Simulation summary

Q: What does DD-PBE0 on HSE06 geometries give for the Al–vacancy pair (V(Si)–Al(Si)) in diamond cubic elemental silicon (Fd-3m, #227) (charge -2, spin 1/2, about C2h symmetry, nucleus: Si with 3 Si at 2.35 to 2.41 Å and 1 Al at 2.70 Å, 3.62 Å from the atom with the most spin, mean of 2 alike) (remark: rough, as it's sensitive to the k-mesh; the isotropic part lacks core polarization)?
A: The A_iso(²⁹Si) is 15.7 MHz and the anisotropic HF interaction constant b for ²⁹Si (defined by A∥ = a + 2b) is 0.36 MHz.